Computed values

Formula, System, Method, Remark, Result
oxygen atom transfer between RhCl(CO)2 and N2O to give RhOCl(CO)2 and N2 in the gas phase, -, PBE0-D3(BJ)//ωB97X-D3(BJ), "the same calculation in ωB97M-V missed its lab check on activation energies; part of the path wasn't followed, so the barrier may be higher", "transition-state enthalpy at 298 K (relative to the separated reactants, triplet path) 184.9 kJ/mol"
"p(2×1)-O/Mo(110) (0.5 ML, threefold hollow)", "O atom (bonded to C and Hf; one of 2 alike) of intact adsorbed Hf(OMe)4, coverage 0.89 × 10¹⁴ cm⁻²", r²SCAN+rVV10, -, d(O–C) 1.40 Å; d(O–Hf) 1.92 Å; height relative to the topmost heavy atom of the surface before adsorption 3.0 Å
gaseous Ti(C11H19NSi)Cl2 (C11H19NSi has SMILES CC(C)(C)[N-][Si](C)(C)c1ccc[cH-]1), "from the crystal with space group P-1, 2 formula units per primitive cell, an ordered model of a disordered crystal", rev-vdW-DF2, -, dipole moment μ 3.77 D; average Ti-Cl bond distance 2.255 Å; average Ti-N bond distance 1.927 Å; average Ti-C bond distance 2.372 Å
amorphous Al2O3 with 7.2 OH per nm², "reaction O-[C2H6ClSi]* + MoCl5 → O-MoCl4* + [C2H6ClSi]Cl at a full inhibitor layer of dichlorodimethylsilane (bound by SiMe2Cl2 + H* → SiC2H6Cl* + HCl; 3.6 per nm²), 1.11 nm² cell, gas at 10 Pa", transition-state theory on r²SCAN+rVV10, "not checked against measurements; from a constrained structure, not a true saddle; one patch of a glass that a learned potential made; the slab has a lower form; with estimated vibrations", "E_a(from adsorbed state, 400 °C) in the Arrhenius rate law 3.44 eV; log10(A / s⁻¹) for the reaction from the adsorbed state at 400 °C 10.3; common logarithm of the forward reaction rate coefficient (per second, from the adsorbed state) at 400 °C -15.5; base-10 logarithm of the reactive sticking coefficient, 400 °C -29.3"
formation of cyclo[C(CH)CCHCHCH]* and H* from cyclo[C(CH2)CCHCHCH]* on the Al3Sc(111) facet with Al/Sc termination, -, rev-vdW-DF2, -, "TS C···H distance (bond cleavage) 1.67 Å; ν‡ (magnitude of the imaginary frequency, fixed slab) 855 cm⁻¹; net QTAIM charge on the adsorbate in the transition state -2.75 e; ZPE correction to the forward barrier -0.17 eV"
α-cristobalite SiO2(101) surface with 4.9 single silanol groups per nm², "surface O atom (bonded to H and Si, and to W of the adsorbate; donating an H bond to O; level with the adsorbate-free surface's top heavy atom) beside intact adsorbed WOF4, coverage 0.61 × 10¹⁴ cm⁻²", r²SCAN on r²SCAN+rVV10 geometries, -, "atoms-in-molecules (AIM) charge on O in the ground state -1.48 e; Bader atomic charge q(O) in the core-hole final state, hole charge counted -0.89 e"
isolated neutral Al–P atom pair, lowest-energy electronic solution found, scalar-relativistic r²SCAN, -, energy difference ΔE between the second-lowest and lowest electronic configurations found at a separation of 1.8 Å 0.06 eV; energy difference ΔE between the second-lowest and lowest electronic configurations found at a separation of 2 Å 0.56 eV
transfer of one chlorine atom from adsorbed Mo(NH)(OH)Cl to the Mo/N-terminated β-Mo2N(001) surface to leave adsorbed Mo(NH)(OH), -, r²SCAN+rVV10//rev-vdW-DF2, the same calculation in rev-vdW-DF2 missed its lab check, "E_TS − E_IS, with the adsorbed reactant as initial state 0.11 eV"